With rev-vdW-DF2, we obtain for a 2-atom W cluster on CH3-terminated Si(111), with one CH3 per top-layer Si atom (most favorable adsorption geometry found, cluster unreacted with the surface) (remark: the same calculation in r2SCAN+rVV10 missed its lab check) an E_f/atom, referenced to the bulk metal of 5.89 eV and an Eb = (E_slab + n E_atom − E_cluster/slab)/n of 2.84 eV.

Calculations on Be/Ge co-substituted wurtzite AlN with cation-site fractions of 12.5% Be and 12.5% Ge (stress-free, Al36Be6Ge6N48 SQS supercell, one configuration) with hybrid DFT (HSE06) (remark: this method missed its lab check) yield a calculated band gap Eg (counting any defect levels) of 4.3 eV.

With PBEsol ΔSCF on r²SCAN+rVV10 geometries, we obtain for an Al atom (bonded to O and 2 C, and to O of the surface) of intact adsorbed AlMe2(OiPr) on hydroxylated α-Al2O3(0001) surface with 15.3 bridging OH groups per nm² (surface coverage 0.73 nm⁻²) (remark: its lab check passed, but had no case like this) an Al 2p3/2 CLS relative to the substrate component of -0.15 eV.

With DFT (r2SCAN), we obtain for an O atom (bonded to 1 In, 1 Ga and 1 Zn; to 2 In, 1 Ga and 1 Zn without the defect; 2.73 Å from the defect) at interstitial H (charge -1; as a hydroxyl; nearest metals Zn at 2.4 Å, Zn at 2.5 Å, In at 2.7 Å, Zn at 2.9 Å and Zn at 3.3 Å) in amorphous 5:1:6 indium-gallium-zinc oxide (remark: such values missed their lab check; a learned potential made the glass; it may ionize in a larger cell; metals trap two of the electrons, and in HSE06 such forms are almost never as stable as charge +1) a ¹⁷O quadrupolar coupling constant C_Q of 4.54 MHz and an electric-field-gradient (EFG) asymmetry η of 0.32.